Simulation summary

MACE-MPA-0 (machine-learned potential) gives rhombohedral AlBi2CoO6 (R3, no. 146) a lowest optical phonon at the zone centre (negative if imaginary) of 86.44 cm⁻¹.

PBE+U predicts that orthorhombic GeO6Si2 (C222, no. 21) has a volume of 15.0 Å³/atom.

HSE06@PBE predicts that a sheet of In3GaSe4 (+4.8% uniaxial strain in its plane, at right angles to a shortest lattice vector, other dimensions held) has a calculated smallest direct gap of 1.724 eV.

r2SCAN predicts that GeZrO3 (Amm2) (on the lattice of GeSnO3) has a hole mass (harmonic mean over directions) of 0.766 m_e.